Calculated properties

[HSE06 hybrid DFT] zinc oxide, Pt on the Zn site, net magnetization 0 μB (q = 0), 1 μB (q = -1), metastable geometry for q = 0 (remark: from an extrapolated curve; such barriers missed their lab check, and real ones can be far lower): Eb (Marcus), electron capture, q = 0 = 0.10 eV, Marcus hole-capture barrier, q = -1 = 0.55 eV
[r2SCAN meta-GGA] gallium zinc oxide (amorphous, 5 Ga per 1 Zn), Ga atom (bonded to 4 O; 3.74 Å from the defect) at interstitial H (charge -1; as a hydroxyl; nearest metals Ga at 2.5 Å, Ga at 2.8 Å, Ga at 2.8 Å, Ga at 2.8 Å and Zn at 3.2 Å) (remark: such values missed their lab check; a learned potential made the glass; metals trap two of the electrons): ⁷¹Ga QCC (C_Q) = -28.9 MHz, EFG asymmetry parameter η = 0.56
[HSE06-D3(BJ) on r2SCAN+rVV10 geometries] antiparallel bilayer of H-WTe2 on SnS2 in AbC CbC stacking, stacking listed bottom to top, anions in uppercase, layers strained to a common in-plane lattice constant (remark: not checked against measurements; rough, as the gap is nearly or fully closed; sensitive to the layer spacing, which this method didn't relax): energy relative to AbC AcA stacking = 154.25 meV per unit cell
[r2SCAN meta-GGA] amorphous In-Ga-Zn oxide (In:Ga:Zn = 1:3:2), Ga atom (bonded to 4 O; 2.60 Å from the defect) at interstitial H (charge -1; as H on metal; nearest metals Zn at 1.7 Å, Zn at 1.7 Å, Ga at 2.6 Å, Ga at 3.0 Å and Zn at 3.6 Å) (remark: such values missed their lab check; a learned potential made the glass; usually not the lowest form at this charge): ⁷¹Ga QCC (C_Q) = 6.8 MHz, EFG asymmetry parameter η = 0.76
[a mean-field microkinetic model on optB88-vdW//rev-vdW-DF2 (worse than guessing on published processes)] Ti5Si3-on-Ti5Si3(0001) thermal ALD (Si/Ti-terminated starting surface, Ti(C6H6)2 pulse, then SiH4 pulse, then H2 pulse), doses: 10 Pa for 2 s then 100 Pa for 10 s then 100 Pa for 10 s, with 5 s purges (remark: this model missed its lab check; growth from the precursor alone may be false; the model has no sink for the precursor's carbon, so any that stays limits growth; no growth of Ti5Si3; that may be false, as this functional puts deposition too far uphill; the amount may depend on the film's assumed reach; not yet steady): net growth per cycle (GPC) of Si at 200 °C = 0.10 atoms/nm², net growth per cycle (GPC) of Ti at 200 °C = 0.0097 atoms/nm²
[optB88-vdW//rev-vdW-DF2] the reaction H2* → 2 H* on Ru/Si-terminated CsCl-type RuSi(110) precovered with 14.4 H per nm², 0.97 nm² cell (remark: not checked against measurements): ΔEr (each adsorbed species calculated separately) = 0.16 eV
[G0W0@ωB97X-D3(BJ)//ωB97X-D3(BJ)] gaseous BCl2, name: boron dichloride (remark: not checked against measurements): vertical ionization energy from occupied level 7 (counted from the HOMO, degenerate levels as one) = 15.2 eV, vertical ionization energy from occupied level 8 (counted from the HOMO, degenerate levels as one) = 15.5 eV, vertical ionization energy from occupied level 9 (counted from the HOMO, degenerate levels as one) = 17.2 eV, vertical ionization energy from occupied level 10 (counted from the HOMO, degenerate levels as one) = 17.7 eV, vertical ionization energy from occupied level 11 (counted from the HOMO, degenerate levels as one) = 26.1 eV, vertical ionization energy from occupied level 12 (counted from the HOMO, degenerate levels as one) = 27.0 eV
[r2SCAN meta-GGA] hexagonal lanthana, Hf on the La site, net magnetization 1 μB (q = 0), 0 μB (q = -1), metastable geometry for q = 0 (remark: one charge is never the lowest (negative U); such values missed their lab check): E_rel (q = 0, from the q = -1 geometry) = 0.68 eV, Huang–Rhys factor S for relaxation in charge state 0 from the geometry of charge state -1 = 20, effective mode energy in charge state 0, one-dimensional 0/-1 configuration coordinate = 24 meV, effective mode energy in charge state -1, one-dimensional 0/-1 configuration coordinate = 22 meV
[HISS] nitrogen substituting for oxygen together with added hydrogen near the amorphous SiO2/amorphous InGaZnO4 interface, 1.1 Å into the a-InGaZnO4 from interface 2 (remark: one site in one model; not checked against measurements): binding energy with respect to atomic H (positive = exothermic binding), q = 0 → 0 = 4.64 eV, hydrogen binding energy (positive when bound, relative to the free atom) for EF at the bottom of the conduction band of amorphous InGaZnO4 = 2.97 eV
[ωB97M-V/SMD//B3LYP-D4] aqueous cleavage of the Ga-O bond of Ga(OH)2(H2O)-OIn(OH)2(H2O) (a cluster model of an oxide of In, Ga, Zn or Sn, such as IGZO or ITO) by HF2⁻, plus 3 explicit H2O, etchant conc. 1 M, route beginning with attachment of the incoming group to the metal (remark: this method missed its lab check; includes the metal's uptake of water; the metal may hold too few waters; forms with a further bridge, which can be much lower, were left out): relative Gibbs energy of intermediate 1 (bond intact, new group other than H2O on the metal center, 25 °C, separated reactants = 0) = -60.3 kJ/mol, ΔG‡(TS2) with respect to the separated reactants for Ga–F bond formation at 25 °C = -47.9 kJ/mol, relative Gibbs energy ΔG of INT2 (bond uncleaved, incoming non-water group bound to the metal, 25 °C, separated reactants as zero) = -72.5 kJ/mol, ΔG of the product complex vs. separated reactants (25 °C) = -49.1 kJ/mol
[r2SCAN meta-GGA] In-Ga-Zn oxide (amorphous, 2:1:3 metal atomic ratio), In atom (bonded to 6 O; 3.24 Å from the defect) at interstitial H (charge +1; as a hydroxyl; nearest metals Zn at 2.5 Å, Zn at 2.5 Å, Zn at 2.6 Å, In at 2.7 Å and In at 3.2 Å) (remark: not checked against measurements; a learned potential made the glass; includes a lasting rearrangement of the glass; without the cell's charged background, about 0.2 eV higher per unit of positive charge; with the core hole its sign may differ): initial-state chemical shift of the In 1s binding energy from its mean in the defect-free film = -0.47 eV, initial-state ΔBE(In 1s) vs. the same atom without the defect = -0.11 eV
[one-shot HSE06 on r2SCAN+rVV10 orbitals and geometries] freestanding (001)-oriented antipolar Pbca HfO2 thin film with a thickness of 6 cation layers, hkl with respect to a = 10.0 Å, b = 5.2 Å, c = 5.0 Å, bare surfaces, 1 Si on Hf sites per 52 Å² supercell, dopants in the first cation layer (remark: not checked against measurements): ΔE_sol (reactant α-cristobalite, product m-HfO2) = -0.031 eV per Si
[HSE06 on r2SCAN geometries] indium zinc oxide (amorphous, 5 In per 1 Zn), O atom (bonded to 4 In; 3.65 Å from the defect) at an O vacancy (charge 0; the missing O was bonded to 3 In; nearest metals In at 1.5 Å, In at 1.9 Å, In at 2.7 Å, In at 2.8 Å and Zn at 2.9 Å) (remark: such values missed their lab check; a learned potential made the glass): C_Q (e²qQ/h) of ¹⁷O = 2.40 MHz
[transition-state theory on rev-vdW-DF2] single H atom adsorbed on the distorted bare (100) surface of cubic TaN (remark: the same calculation in r2SCAN+rVV10 missed its lab check on barriers; a soft, vacancy-free slab, unlike the real crystal): jump rate per path in the next-easiest direction after the easiest at 25 °C = 18 s⁻¹, jump rate per path in the next-easiest direction after the easiest at 100 °C = 4200 s⁻¹, jump rate per path in the next-easiest direction after the easiest at 250 °C = 2.2e+06 s⁻¹, jump rate per path in the next-easiest direction after the easiest at 400 °C = 7.3e+07 s⁻¹
[DD-r2SCAN] alpha-aluminum oxide, Zn on the Al site neighboring an O vacancy, most stable geometry for each charge state (remark: not checked against measurements): lowest principal value of the elastic dipole tensor for q = +1, EF = E_VBM (positive = expansive) = 3.9 eV, middle of the three eigenvalues of the elastic dipole P, charge state q = +1, Fermi level pinned at the VBM, P > 0 for expansion = 9.7 eV, largest eigenvalue of the defect force-dipole tensor at charge +1, with the Fermi level at the valence band edge (positive when the defect expands the lattice) = 14.8 eV
[r2SCAN+rVV10] OH-terminated α-cristobalite SiO2(101) with 4.9 single Si-OH groups per nm², band of the O-H stretch of weakly hydrogen-bonded OH bonded to Si (one mode per cell) at the reacting site before the step O-SiH3* + H2O → O-SiH2(OH)* + H2 (earlier: SiH3(NiPr2) binds at O-H and loses NiPr2 as HNiPr2), A_cell = 1.6 nm² (remark: not checked against measurements): absolute IR intensity A per cell (E-field perpendicular to the surface) = 44 km/mol
[RPBE//rev-vdW-DF2] CH3 on Si-terminated NbSi2(10-12) with 6.5 Br atoms per nm² preadsorbed, lateral cell area: 1.53 nm² (remark: the same calculation in rev-vdW-DF2 missed its lab check on clean surfaces; the surface itself rearranges): adsorption energy (negative values indicate binding) = -1.34 eV, coverage-induced change in adsorption energy from the clean surface (positive if weaker) = 0.69 eV
[rev-vdW-DF2] the reaction Pt(cod)* → Pt* + cod* on Pt(111), cod: 1,5-cyclooctadiene (remark: a much lower path may exist; DFT didn't follow the whole path): Pt–C distance in the transition state, breaking bond = 2.71 Å, imaginary frequency of the transition state (magnitude, rigid slab) = 120 cm⁻¹, q_Bader(ads) at the TS = 0.19 e, ZPE correction to the forward barrier = -0.13 eV
[DD-r2SCAN] 4H-SiC (P63mc), Ga on Si's site next to O on C's site, in its lowest form at each charge (remark: not checked against measurements): relaxation volume in charge state 0 = 5.2 Å^3, biaxial strain coefficient of the formation energy, (001) plane, tensile strain positive, charge state q = 0 = -161 meV/%, lowest slope of formation energy vs. tensile strain among defect orientations, uniaxial stress along [100], charge 0 = -115 meV/%, strain derivative of the defect formation energy for uniaxial stress along [100] (tensile strain positive), charge state 0, maximum over defect orientations = -21 meV/%
[HISS + one-dimensional multiphonon theory with HSE06 coupling] zinc-blende AlAs (F-43m), vacancy of Al, net spin 2 μB at charge +1 and 3 μB at charge 0, in a metastable form at charge +1 (remark: the same atoms are lower as another defect; may be a broken-symmetry spin state; the spin is unsure; such values missed their lab check badly, and real capture can be far faster): direct multiphonon hole capture cross-section at 300 K, charge state 0 = 2.6e-14 cm²
[r2SCAN-D4//ωB97X-D3(BJ)] gas-phase dissociative electron attachment e⁻ + Se(NHMe)(NEtMe) → Se(NHMe)⁻ + NEtMe (remark: not checked against measurements): Eth (thermochemical, 0 K) = 0.32 eV
[HSE06-D3(BJ)//r2SCAN+rVV10] H/InN(000-1), reaction CH3(g) + H* → CH4(g) (abstraction by a radical) at a surface N atom, H adatoms at 0.75 per surface atom, 1.30 nm² cell (remark: r2SCAN+rVV10 missed its lab check on barriers): activation energy from the adsorbed state = 0.50 eV, TS energy vs. separated reactants = 0.24 eV, reverse activation barrier measured from the adsorbed final state = 0.42 eV
[PBE0-D3(BJ)//ωB97X-D3(BJ)] reactant complex (RC) for RuF5 + (CH3)3CNH2 → Ru((CH3)3CNH)F4 + HF (protolysis, gas phase), quartet state (remark: not checked against measurements): enthalpy minus the summed enthalpies of the isolated reactants, all at 298 K = -235.0 kJ/mol
[rev-vdW-DF2] uncovered (111) face of aluminum, band of the antisymmetric C-H stretch of CH3 bonded to N (mixed with the symmetric C-H stretch of CH3 bonded to N; the lower in wavenumber of 2 such; 6 modes per cell) at the reacting site after the step Hf(NMe2)4 → Hf(NMe2)3* + NMe2*, A_cell = 1.1 nm² (remark: such values missed their lab check in r2SCAN+rVV10; the product may have lower forms): intensity-weighted mean harmonic frequency = 2885 cm⁻¹